{"compound": "HfSnS3Se", "space_group": "Pm, #6", "method": "HSE06+D3(BJ)", "calculated band gap [eV]": 0.59}
{"compound": "V2CAs2", "space_group": "R-3m, #166", "system": "freestanding sheet, thickness of 2 layers", "method": "HSE06+D3(BJ)", "calculated band gap [eV]": 0.00}